First-principles data

compound	theory	remark	thermodynamic threshold (T = 0 K) [eV]
WF$_4$Cl⁺ + F + 2e⁻ channel in electron ionization of gaseous WF$_5$Cl	B2GP-PLYP-D3(BJ)//ωB97X-D3(BJ)	not checked against measurements	13.47
dissociative (e,2e) ionization of gas-phase Pd(PF$_3$) to Pd⁺ and neutral PF$_3$	B2GP-PLYP-D3(BJ)//ωB97X-D3(BJ)	not checked against measurements	10.43
gas-phase dissociative ionization e⁻ + Ti(NEt2) → Ti + NEt2⁺ (rearranged) + 2 e⁻	B2GP-PLYP-D3(BJ)//ωB97X-D3(BJ)	not checked against measurements; a ground state's spin is unsure; an electronic state is unsure	7.79
F⁻ production by DEA to gas-phase TaF(NH$_2$) with Ta(NH$_2$) as the neutral fragment	r2SCAN-D4//ωB97X-D3(BJ)	not checked against measurements; a ground state's spin is unsure	3.36
gas-phase dipolar dissociation e⁻ + Rh(SiH$_3$)(CO)$_3$ → Rh(CO)$_3$⁻ + SiH$_3$⁺ + e⁻	PBE0-D3(BJ)//ωB97X-D3(BJ)	not checked against measurements	8.69
gas-phase dissociative electron attachment e⁻ + Sn(OEt) → Sn⁻ + OEt	PBE0-D3(BJ)//ωB97X-D3(BJ)	not checked against measurements; a structure keeps a stray imaginary mode	1.74
gas-phase DEA reaction IrH(PF$_3$) + e⁻ → Ir(PF$_3$)⁻ + H	ωB97M-V//ωB97X-D3(BJ)	not checked against measurements; a ground state's spin is unsure	1.71
F⁻ production by DEA to gas-phase MoF$_3$(NH$_2$) with MoF$_2$(NH$_2$) as the neutral fragment	B2GP-PLYP-D3(BJ)//ωB97X-D3(BJ)	not checked against measurements	1.22